Within rev-vdW-DF2, the reaction MoCp(CO)(NO)* → MoCp(NO)* + CO* on Mo(321) is found to have a Mo–C distance in the transition state, breaking bond of 3.25 Å, a magnitude of the imaginary vibrational wavenumber at the saddle point, slab kept rigid of 111 cm^-1, a net adsorbate charge at the transition state from Bader analysis of -2.21 e and a ZPE difference between transition state and initial state of -0.02 eV.